DFT results

When Nb3Ge5 (#14) is calculated with DFT (r2SCAN), the mean atomic volume is 16.5 Å3/atom.
We ran r2SCAN+rVV10 on In2Ge2S3 (#160) and found that its mean atomic volume is 23.7 Å3/atom.
When Fe13Pt3 (#38) is calculated with DFT (r2SCAN), the mean atomic volume is 12.7 Å3/atom.
When Sr3Y2P4 (#63) is calculated with DFT (r2SCAN), the mean atomic volume is 28.6 Å3/atom.
We ran DFT (r2SCAN) on Rh3F4 (#1) and found that its mean atomic volume is 12.1 Å3/atom.
When SnGeSiS6 (#1) is calculated with r2SCAN+rVV10, the mean atomic volume is 23.2 Å3/atom.
When Co2GeTe5 (#58) is calculated with r2SCAN+rVV10, the mean atomic volume is 24.2 Å3/atom.
We ran DFT (r2SCAN) on YScO2(O2) (P-1) and found that its mean atomic volume is 11.7 Å3/atom.